DFT results

S5Ta2 (space group Cmmm) by SevenNet-0 (machine-learned potential) => formation enthalpy -0.7 eV atom⁻¹